First-principles data

| compound | case | functional | remark | result |
|---|---|---|---|---|
| monoclinic (P21/c) HfO₂ supercell with 12.5 Y atoms per 100 cation sites and 3.12 compensating vacancies per 100 O sites, with the dopants filling consecutive cation planes stacked along [001] of the polar phase | unstrained Hf₂₈Y₄O₆₂ supercell | r2SCAN+rVV10 | - | mean static relative permittivity at constant strain 18.3; smallest principal static relative permittivity, strain-clamped 15.9; intermediate principal static κ at fixed strain 18.4; largest principal static relative permittivity ε^S 20.6 |
| monoclinic (P21/c) ZrO2 with N on 6.25% of the anion sites and compensating vacancies on 3.12% of the O sites | stress-free, Zr32O58N4 cell | LDA | - | mean static relative permittivity at constant strain 19.4; smallest principal static relative permittivity, strain-clamped 17.0; intermediate principal static κ at fixed strain 20.0; largest principal static relative permittivity ε^S 21.1 |
| tetragonal (P42/nmc) ZrO2 with Ga on 3.12% of the cation sites and Nb on 3.12% of the cation sites | stress-free, one quasi-random Zr30GaNbO64 cell | r2SCAN+rVV10 | this method missed its lab check | mean static relative permittivity at constant strain 50.5; smallest principal static relative permittivity, strain-clamped 18.4; intermediate principal static κ at fixed strain 65.9; largest principal static relative permittivity ε^S 67.1 |
| La-doped tetragonal (P42/nmc) HfO₂ with La on 6.25% of cation sites and compensating vacancies on 1.56% of O sites | film constrained in plane to the (111) net of the polar phase, biaxially strained by -3%, own lowest-energy orientation, alloy modeled by one Hf₃₀La₂O₆₃ SQS | r2SCAN+rVV10 | this method missed its lab check; the tetragonal cell is distorted, and is tetragonal only on average | mean static relative permittivity at constant strain 32.6; static permittivity normal to the film at fixed strain, with its fourfold axis at about 55° to the film's normal 41.9; smallest principal static relative permittivity, strain-clamped 25.7; intermediate principal static κ at fixed strain 26.1; largest principal static relative permittivity ε^S 46.0 |
| SrTiO₃-based perovskite alloy with 2 La on the Sr sublattice and 2 Al on the Ti sublattice per 8 formula units | one quasi-random cell, stress-free, space group Cm, pseudocubic axes a ≤ b ≤ c, single domain at 0 K and fixed strain | PBEsol | the same calculation in r2SCAN+rVV10 missed its lab check; functionals disagree on whether it's polar; the cell is polar, so this may be a frozen ferroelectric's response; omits the quantum motion that keeps real SrTiO3 non-polar | average total (electronic + ionic) dielectric constant 191; ε_s along a 298; b-axis static k value 138; static relative permittivity along the c axis 138 |
| monoclinic (P21/c) ZrO2 with Si on 6.25% of the cation sites, with the dopants filling adjacent cation planes in turn, normal to the polar phase's b axis | stress-free, Zr30Si2O64 cell | r2SCAN+rVV10 | the monoclinic phase is strongly distorted | mean static relative permittivity at constant strain 19.0; smallest principal static relative permittivity, strain-clamped 16.0; intermediate principal static κ at fixed strain 19.4; largest principal static relative permittivity ε^S 21.6 |
| polar orthorhombic (Pca21) Hf0.5Zr0.5O2 with Sc on 12.5% of the cation sites and compensating vacancies on 3.12% of the O sites | (111) film at -2% biaxial strain, one quasi-random Hf14Zr14Sc4O62 cell | r2SCAN | not checked against measurements; the polar phase is strongly distorted | mean static relative permittivity at constant strain 32.5; κ along the surface normal of the film (static, fixed strain) 33.7; orientationally averaged ε_∞ 4.80; static dielectric constant along the long a axis at fixed strain 21.3; static dielectric constant along b at fixed strain 26.8; static dielectric constant along the polar c axis at fixed strain 49.3 |
| tetragonal (P42/nmc) HfO2 with Al on 6.25% of the cation sites, Si on 3.12% of the cation sites and compensating vacancies on 1.56% of the O sites | stress-free, one quasi-random Hf29Al2SiO63 cell | LDA | the same calculation in r2SCAN+rVV10 missed its lab check; the tetragonal cell is distorted, and is tetragonal only on average | mean static relative permittivity at constant strain 27.6; smallest principal static relative permittivity, strain-clamped 18.6; intermediate principal static κ at fixed strain 30.8; largest principal static relative permittivity ε^S 33.4 |
| Yb-doped polar orthorhombic ZrO₂ (Pca2₁) with Yb on 12.5% of cation sites and charge-compensating vacancies on 3.12% of O sites | zero external stress, random alloy modelled by one Zr₂₈Yb₄O₆₂ SQS | HSE06 | the polar phase is strongly distorted; linear only in small fields | mean static relative permittivity at constant strain 28.6; static dielectric constant along the long a axis at fixed strain 22.1; static dielectric constant along b at fixed strain 26.8; static dielectric constant along the polar c axis at fixed strain 36.9 |
| Sr-doped polar orthorhombic HfO₂ (Pca2₁) with Sr on 3.12% of cation sites and charge-compensating vacancies on 1.56% of O sites | (111) film, ε_xx = ε_yy = -3%, single SQS cell (Hf₃₁SrO₆₃) | r2SCAN | not checked against measurements | mean static relative permittivity at constant strain 20.6; κ along the surface normal of the film (static, fixed strain) 23.1; orientationally averaged ε_∞ 4.68; static dielectric constant along the long a axis at fixed strain 18.2; static dielectric constant along b at fixed strain 21.1; static dielectric constant along the polar c axis at fixed strain 22.6 |
| Al-doped polar orthorhombic ZrO₂ (Pca2₁) with Al on 6.25% of cation sites and charge-compensating vacancies on 1.56% of O sites | (111) film, ε_xx = ε_yy = +1%, single SQS cell (Zr₃₀Al₂O₆₃) | r2SCAN+rVV10 | not checked against measurements | mean static relative permittivity at constant strain 28.9; κ along the surface normal of the film (static, fixed strain) 30.7; orientationally averaged ε_∞ 4.93; static dielectric constant along the long a axis at fixed strain 21.3; static dielectric constant along b at fixed strain 29.7; static dielectric constant along the polar c axis at fixed strain 35.5 |
| ZrO₂:Mg,Mo (3.12 and 3.12 cat%, respectively) in the monoclinic P21/c phase | zero external stress, random alloy modelled by one Zr₃₀MgMoO₆₄ SQS | PBEsol | - | mean static relative permittivity at constant strain 21.4; smallest principal static relative permittivity, strain-clamped 17.3; intermediate principal static κ at fixed strain 22.3; largest principal static relative permittivity ε^S 24.5 |
| superlattice built from repeated rutile TiO₂/SiO₂ (110) bilayers | 2 and 2 cation planes in turn, stress-free, space group Pma2, the ideal rutile cell's axes a ≤ b, single domain at 0 K and fixed strain | PBEsol | the same calculation in r2SCAN+rVV10 missed its lab check; functionals disagree on whether it's polar; the cell is polar, so this may be a frozen ferroelectric's response; undoped rutile TiO2 comes out much too soft | average total (electronic + ionic) dielectric constant 55.1; out-of-plane ε_s 24.4; ε_s along a 33.8; b-axis static k value 33.8; static relative permittivity along the c axis 97.6 |
| perovskite-phase CaHfO₃ | (001)-oriented film under +2% biaxial strain, space group P21/m, pseudocubic axes with a ≤ b, single domain, 0 K, constant strain | LDA | not checked against measurements | average total (electronic + ionic) dielectric constant 40.4; through-thickness static relative permittivity 22.1; ε_s along a 33.0; b-axis static k value 66.1; static relative permittivity along the c axis 22.1 |
| Sr₃Ti₂O₇ member of the Ruddlesden-Popper homologous series | monodomain I4/mmm phase under (001) epitaxial strain of +1%, referred to ideal Ruddlesden-Popper axes a ≤ b, fixed-strain response at 0 K | LDA | the same calculation in r2SCAN+rVV10 missed its lab check; functionals disagree on whether it's polar; its symmetry isn't settled | average total (electronic + ionic) dielectric constant 277; through-thickness static relative permittivity 25.0; ε_s along a 402; b-axis static k value 402; static relative permittivity along the c axis 25.0 |
| monoclinic (P21/c) HfO2 with Y on 12.5% of the cation sites, Ti on 6.25% of the cation sites and compensating vacancies on 3.12% of the O sites | stress-free, one quasi-random Hf26Y4Ti2O62 cell | r2SCAN | - | mean static relative permittivity at constant strain 18.8; smallest principal static relative permittivity, strain-clamped 15.1; intermediate principal static κ at fixed strain 19.2; largest principal static relative permittivity ε^S 22.0 |